rVV10 gives CH3Br [Cmc2_1] (remark: without LO-TO splitting) a highest-frequency Γ mode without LO–TO splitting of 3111 1/cm.

MACE-MPA-0 (machine-learned potential) gives Ga5N4P [I-4m2] (remark: without LO-TO splitting) a highest-frequency Γ mode without LO–TO splitting of 602 1/cm.

GGA-PBEsol gives Rb2CdPbTe4 [I-42m] (remark: without LO-TO splitting) a highest-frequency Γ mode without LO–TO splitting of 157 1/cm.

rVV10 gives C7H6FN3O4S2 [P1] (remark: without LO-TO splitting) a highest-frequency Γ mode without LO–TO splitting of 3359 1/cm.

PET-OMat-S (machine-learned potential) predicts that RhCo2CuAl4 [R-3m] (remark: without LO-TO splitting) has a highest-frequency Γ mode without LO–TO splitting of 332 1/cm.

GGA-PBEsol gives MgLa2HfO6 [R-3] (remark: without LO-TO splitting) a highest-frequency Γ mode without LO–TO splitting of 715 1/cm.

MACE-MPA-0 (machine-learned potential) predicts that Ti3Pt3Si2Ge [P-6] (remark: without LO-TO splitting) has a highest-frequency Γ mode without LO–TO splitting of 377 1/cm.

MACE-MPA-0 (machine-learned potential) predicts that Pt2Pd2Ni5 [C2/m] (remark: without LO-TO splitting) has a highest-frequency Γ mode without LO–TO splitting of 229 1/cm.

GGA-PBEsol predicts that CsHgCl3 [Pm-3m] (in the unit cell of CsPbCl3) (remark: without LO-TO splitting) has a highest-frequency Γ mode without LO–TO splitting of 111 1/cm.

GGA-PBEsol predicts that Rb2SnSb2 [Ibam] (remark: without LO-TO splitting) has a highest-frequency Γ mode without LO–TO splitting of 186 1/cm.

r²SCAN predicts that Nb2PdTe4 [C2/m] (remark: without LO-TO splitting) has a highest-frequency Γ mode without LO–TO splitting of 240 1/cm.

GGA-PBEsol gives Hf4Pt3Co [Pm] (remark: without LO-TO splitting) a highest-frequency Γ mode without LO–TO splitting of 192 1/cm.

GGA-PBEsol predicts that K2ZrI4Br2 [I4/m] (remark: without LO-TO splitting) has a highest-frequency Γ mode without LO–TO splitting of 232 1/cm.

MACE-MPA-0 (machine-learned potential) gives Y3Co7Ru2 [R-3m] (remark: without LO-TO splitting) a highest-frequency Γ mode without LO–TO splitting of 242 1/cm.

SOGGA predicts that SrGaSiH [P3m1] (+2.4% biaxial strain in the (10-10) plane) (remark: doubtful: the differences between the cells may be largely numerical noise or rounding; without LO-TO splitting) has a highest-frequency Γ mode without LO–TO splitting of 1085 1/cm.

PET-OMat-S (machine-learned potential) predicts that Rh2MnSe6 [C2/m] (remark: without LO-TO splitting) has a highest-frequency Γ mode without LO–TO splitting of 285 1/cm.

SevenNet-0 (machine-learned potential) gives Gd2Pt5Si2 [P4/mmm] (remark: without LO-TO splitting) a highest-frequency Γ mode without LO–TO splitting of 439 1/cm.

SevenNet-0 (machine-learned potential) predicts that Pt5Ni7 [Cm] (remark: without LO-TO splitting) has a highest-frequency Γ mode without LO–TO splitting of 260 1/cm.

PET-MAD-S 1.6 (machine-learned potential) predicts that Sr2Ag3GaSn4 [P-4m2] (remark: without LO-TO splitting) has a highest-frequency Γ mode without LO–TO splitting of 186 1/cm.

MACE-MPA-0+D3(BJ) (machine-learned potential) predicts that Sc2STe2 [Cm] (remark: without LO-TO splitting) has a highest-frequency Γ mode without LO–TO splitting of 308 1/cm.

MACE-MPA-0 (machine-learned potential) gives barium metatantalate [C2/m] (remark: without LO-TO splitting) a highest-frequency Γ mode without LO–TO splitting of 797 1/cm.

PET-MAD-S 1.6 (machine-learned potential) predicts that Pd4Ag2MgZn [P4/mmm] (remark: without LO-TO splitting) has a highest-frequency Γ mode without LO–TO splitting of 301 1/cm.

r²SCAN gives SiSn [F-43m] (+0.75% biaxial strain in the (111) plane) (remark: without LO-TO splitting) a highest-frequency Γ mode without LO–TO splitting of 347 1/cm.

PET-MAD-S 1.6+D3(BJ) (machine-learned potential) gives SnPt2S3Se3 [P3m1] (remark: without LO-TO splitting) a highest-frequency Γ mode without LO–TO splitting of 340 1/cm.